{"formula": "Al2GaO6Sc", "sg": "No. 33", "xc": "r²SCAN", "V/N [A^3/atom]": 10.3}
{"formula": "As4BaHg2Mn4Sr2", "sg": "No. 65", "xc": "r²SCAN", "V/N [A^3/atom]": 24.5}
{"formula": "CdMn3O8Ti2", "sg": "No. 44", "xc": "HSE06", "V/N [A^3/atom]": 12.0}
{"formula": "RbNaZn2Se3", "sg": "Pccn", "case": "no spin", "xc": "r²SCAN", "V/N [A^3/atom]": 26.1}
{"formula": "Lu2O5Zn2", "sg": "No. 58", "xc": "r²SCAN", "V/N [A^3/atom]": 12.6}
{"formula": "CPt4Ta3", "sg": "No. 40", "xc": "r²SCAN", "V/N [A^3/atom]": 14.9}
{"formula": "BiCuInSe4", "sg": "R-3m", "xc": "r²SCAN+rVV10", "V/N [A^3/atom]": 25.4}
{"formula": "Re2Ru3Os2Ir5", "sg": "Amm2", "xc": "r²SCAN", "V/N [A^3/atom]": 14.1}
{"formula": "Sc3WN5", "sg": "R-3m", "xc": "r²SCAN", "V/N [A^3/atom]": 12.7}
{"formula": "L10 MnGa", "sg": "P4/mmm", "xc": "r²SCAN", "V/N [A^3/atom]": 14.2}
{"formula": "Ru2S5Sr", "sg": "No. 29", "xc": "r²SCAN", "V/N [A^3/atom]": 18.3}
{"formula": "InNZr", "sg": "No. 156", "xc": "r²SCAN", "V/N [A^3/atom]": 17.0}
{"formula": "BSc3Sn4", "sg": "No. 2", "xc": "r²SCAN", "V/N [A^3/atom]": 21.8}
{"formula": "BaNbSe5Zr", "sg": "No. 2", "xc": "r²SCAN", "V/N [A^3/atom]": 27.1}
{"formula": "PtSn3O5", "sg": "Cm", "xc": "r²SCAN+rVV10", "V/N [A^3/atom]": 13.0}
{"formula": "K2MoNa2Nb2O12V", "sg": "No. 99", "case": "spin polarization neglected", "xc": "r²SCAN", "V/N [A^3/atom]": 12.5}